Calculated properties

Q: What does ωB97M(2)//PBE0-D3(BJ) give for the gas-phase reaction HfI(NMe2)3 → Hf(NMe2)3 + I (remark: not checked against measurements)?
A: The bond-breaking enthalpy at 298 K is 413.3 kJ/mol.

Task: estimate the r²SCAN-D4//PBE0-D3(BJ) result for the gas-phase reaction Zr(NMe2)3(Me-amd) → Zr(NMe2)3 + Me-amd (Me-amd: N,N'-dimethylacetamidinato) (remark: not checked against measurements).
Answer: bond-breaking enthalpy at 298 K 414.4 kJ/mol

Task: estimate the r²SCAN-D4//PBE0-D3(BJ) result for the gas-phase reaction TaF4(NHMe) → TaF4 + NHMe (remark: not checked against measurements).
Answer: bond-breaking enthalpy at 298 K 370.8 kJ/mol

Q: What does r²SCAN-D4//PBE0-D3(BJ) give for the gas-phase reaction Sn(NHtBu)4 → Sn(NHtBu)3 + NHtBu (remark: not checked against measurements)?
A: The bond-breaking enthalpy at 298 K is 228.9 kJ/mol.

Q: What does CCSD(T)//PBE0-D3(BJ) give for the gas-phase reaction SeH(NMe2) → SeH + NMe2 (remark: not checked against measurements)?
A: The bond-breaking enthalpy at 298 K is 205.3 kJ/mol.

Q: What does ωB97M(2)//PBE0-D3(BJ) give for the gas-phase reaction TeMePh → TeMe + Ph (remark: not checked against measurements; spin-orbit coupling is treated only roughly)?
A: The bond-breaking enthalpy at 298 K is 271.9 kJ/mol.

Q: What does ωB97M-V//PBE0-D3(BJ) give for the gas-phase reaction GeMe(NMe2)3 → GeMe(NMe2)2 + NMe2 (remark: not checked against measurements)?
A: The bond-breaking enthalpy at 298 K is 309.5 kJ/mol, the Gibbs free energy change of the reaction at 298 K and 1 bar is 248 kJ/mol, the Gibbs free energy change of the reaction at 500 K and 1 bar is 206 kJ/mol and the Gibbs free energy change of the reaction at 700 K and 1 bar is 163 kJ/mol.

Q: What does PBE0-D3(BJ) give for the gas-phase reaction Ir(iPr-amd)(C2H4)2 → Ir(C2H4)2 + iPr-amd (iPr-amd: N,N'-diisopropylacetamidinato) (remark: not checked against measurements)?
A: The bond-breaking enthalpy at 298 K is 326.2 kJ/mol and the molar reaction entropy Δ_rS_m at 298 K and 1 bar is 221 J/(mol K).

Task: estimate the ωB97M(2)//PBE0-D3(BJ) result for the gas-phase reaction LaCp3(thf) → LaCp3 + THF (thf: tetrahydrofuran) (remark: not checked against measurements).
Answer: bond-breaking enthalpy at 298 K 80.3 kJ/mol

Q: What does ωB97M(2)//PBE0-D3(BJ) give for the gas-phase reaction ZrEt(NMe2)3 → ZrEt(NMe2)2 + NMe2 (remark: not checked against measurements)?
A: The bond-breaking enthalpy at 298 K is 384.5 kJ/mol.

Task: estimate the ωB97M(2)//PBE0-D3(BJ) result for the gas-phase reaction SiMe2(OH)2 → SiMe2(OH) + OH (remark: not checked against measurements).
Answer: bond-breaking enthalpy at 298 K 564.4 kJ/mol

Task: estimate the PBE0-D3(BJ) result for the gas-phase reaction ZnH(NEtMe) → Zn(NEtMe) + H.
Answer: bond-breaking enthalpy at 298 K 328.0 kJ/mol and molar reaction entropy Δ_rS_m at 298 K and 1 bar 120 J/(mol K)